| Compound | Space group | System | Theory | Remark | Result |
|---|---|---|---|---|---|
| Cu in place of one Sc atom 2.6 Å below the Sc-terminated ScSi(010) surface | - | axes c < a < b | BEEF-vdW on rescaled rev-vdW-DF2 geometries | the same calculation in rev-vdW-DF2 missed its lab check on pure metals; reference state: run without spin, though it may be magnetic | segregation energy (from the like site 4.8 Å deep, negative if this site is favored) -0.02 eV |
| TaN | P-6m2, hexagonal | random distribution of H on the N sublattice, N-site fraction 12%, overall site fraction 5.9/100 | DFT-PBEsol | - | density of states at the Fermi level 0.23 states/(eV atom) |
| (001) facet of SnF<sub>4</sub> | - | reaction Sn* + 4 F* + 3 CH3SH(g) → Sn vacancy + SnF(SCH3)3(g) + 3 HF(g) at a top Sn atom (originally bonded to 6 F), periodic surface cell, 1.65 nm² in area | ωB97M-V//r²SCAN+rVV10 | r2SCAN+rVV10 missed its lab check on which materials etch | overall reaction energy per atom removed 3.68 eV |
| amorphous ternary oxide containing gallium and zinc in a mole ratio of 1 to 5 | - | O atom (neighbours Ga at 1.85 Å (which has 3 O), Ga at 1.93 Å (5 O), Zn at 2.10 Å (4 O), Zn at 2.20 Å (4 O); 2.34 Å from the defect) at an O vacancy holding one H (charge 0; as H on metal; the missing O was bonded to 1 Ga and 3 Zn; nearest metals Ga at 1.7 Å, Zn at 2.1 Å, Zn at 2.1 Å, Zn at 2.5 Å and Ga at 3.2 Å) | HSE06 on r²SCAN geometries | not checked against measurements; a learned potential made the glass; this form is never the stable one in HSE06 | isotropic ¹⁷O hyperfine coupling -59.8 MHz; principal ¹⁷O hyperfine value (smallest in size) -46.5 MHz; principal ¹⁷O hyperfine value (middle in size) -46.9 MHz; principal ¹⁷O hyperfine value (largest in size) -86.1 MHz |
| AlYSi | Cmcm, orthorhombic | r2SCAN-optimized geometry with lattice parameters a < c < b | hybrid DFT (HSE06) | - | mean Fermi velocity 8.33 ×10⁵ m/s |
| gas-phase reaction WOF2 → WOF + F | - | - | a collision-limit estimate on ωB97M-V//PBE0-D3(BJ) with Lindemann falloff | not checked against measurements; the products need a change of spin | log10 of an upper bound on the rate constant in s⁻¹ (300 °C, in 100 Pa of N2) -39.3 |
| β-Si<sub>3</sub>N<sub>4</sub> | - | B<sub>Si</sub>–C<sub>N</sub> complex, charge 0, on the N site with 3 Si at 1.73 Å, atom: C with 1 B at 1.75 Å, 1 N at 1.87 Å and 2 Si at 1.89 Å, part of the defect | HSE06 ΔSCF on r²SCAN geometries | such values missed their lab check | core-level C 1s binding-energy shift (relative to C on Si's site at charge 0) -5.10 eV |
| amorphous InGaZnO4 of low density (4.75 g/cm³) | - | O atom (bonded to 1 In, 1 Ga and 2 Zn; 2.62 Å from the defect) at an O vacancy holding one H (charge -1; as H on metal; the missing O was bonded to 1 In, 1 Ga and 2 Zn; nearest metals Zn at 1.7 Å, Ga at 2.0 Å, Zn at 2.3 Å, In at 2.5 Å and Zn at 3.2 Å) | LAK on r²SCAN geometries | such values missed their lab check; a learned potential made the glass; it may ionize in a larger cell; metals trap two of the electrons, and in HSE06 such forms are almost never as stable as charge +1 | quadrupole coupling C_Q of ¹⁷O 2.74 MHz |
| wurtzite ZnO | P63mc | Ni on Zn's site, charge +1, spin 3/2, about C3v symmetry, nucleus: Zn with 4 O at 1.95 to 2.04 Å, 3.22 Å from the atom with the most spin, mean of 3 alike | PBEsol on HSE06 geometries | - | quadrupole coupling eQVzz/h of ⁶⁷Zn 13.3 MHz; net spin on the atom (in its Voronoi cell) 0.008 electrons |
| α-cristobalite SiO<sub>2</sub>(101) with 4.9 Q³ silanols/nm² | - | C atom (in C4H13N2OSn; bonded to 3 H and N; one of 4 alike) of the adsorbed product of the step O-Sn(NMe2)3* + H2O → O-Sn(NMe2)2(OH)* + HNMe2 (earlier: Sn(NMe2)4 binds at O-H and loses NMe2 as HNMe2), surface coverage 0.61 nm⁻² | r²SCAN ΔSCF on r²SCAN+rVV10 geometries | its lab check passed, but had no case like this; the product may have lower forms | core-level C 1s binding energy (from the vacuum level of the adsorbate-free surface, calibrated to one measured line) 291.22 eV |
| the reaction acac* → CH3CCHC(CH3)O* + O* on Al/Ni-terminated NiAl(110) | - | acac: acetylacetonate | harmonic transition-state theory on RPBE//rev-vdW-DF2 | - | log10 of the forward rate constant in s⁻¹ (200 °C) -1.3; log10 of the forward rate constant in s⁻¹ (300 °C) 0.9; log10 of the forward rate constant in s⁻¹ (400 °C) 2.5; log10 of the backward rate constant in s⁻¹ (300 °C, per site at unit coverages) 8.8 |
| the reaction cyclo[CH2CH2CH2CH2CH2CH2CHCH]* → cyclo[CH2CH2CH2CHCH2CH2CHCH]* + H* on Rh(111) | - | - | r²SCAN+rVV10//rev-vdW-DF2 | not checked against measurements; the slab's lower magnetic state isn't used | reaction energy (each species adsorbed separately) 0.12 eV |